Computed values

transition-state theory on ωB97M-V//r2SCAN+rVV10 gives the reaction OH* + EtOH → OEt* + H2O (EtOH = ethanol) on amorphous SiO2 with 4.1 OH per nm² (1.45 nm² cell, gas at 10 Pa) (remark: r2SCAN+rVV10 missed its lab check on sticking probabilities; a higher saddle may lie on the way; one patch of a glass that a learned potential made; the saddle covers only part of the step; the slab has a lower form) a Arrhenius activation energy of the reaction from the adsorbed state (250 °C) of 1.32 eV, a log10 of the rate constant of the reaction from the adsorbed state in s⁻¹ (250 °C) of -1.2, a log10 of the reverse rate constant in s⁻¹ (250 °C) of 4.2 and a log10 of the reaction probability per collision (250 °C) of -9.9.